Computed values

r2SCAN+rVV10 run on film of ScAl3N4(010) (Cm) [wurtzite (11-20)] on Si2N2O(100) (Cmc2_1) finished: d_min (film–substrate) = 1.71 Å
r2SCAN+rVV10 run on film of ErAs(100) (Fm-3m) on ZnTe(100) (F-43m) finished: d_min (film–substrate) = 2.44 Å, interface dipole = -0.61 eV